With HSE06 + transition-state theory with r²SCAN prefactors, we obtain for hydrogen interstitial (H_i) in a-InGaZnO$_4$ quenched at a rate of 270 K/ps (independent structural model 3 with 168 atoms) (remark: a learned potential made the glass; the activation energy is too high, to judge by measurements) a log10 of the defect diffusion coefficient in cm²/s for charge state +1 at 100 °C of -22.5, a log10 of the defect diffusion coefficient in cm²/s for charge state +1 at 200 °C of -18.0, a log10 of the defect diffusion coefficient in cm²/s for charge state +1 at 300 °C of -15.1 and a log10 of the defect diffusion coefficient in cm²/s for charge state +1 at 400 °C of -13.0.